Compound & Symmetry & System & Method & Remark & Result \\
\hline
LaHfNO2 & I212121 & neutral La vacancy defect (v_La), 30-atom cell & optPBE-vdW & doubtful: the run may have ended in a false, metastable or unconverged electronic or spin state & total magnetization of the cell 0.001 Bohr magnetons; maximum site-projected spin moment 0.000 Bohr magnetons \\
Ba4Cd4P4Br3Cl & R3m & - & HSE06+D3(BJ) & - & calculated bandgap 2.0 eV \\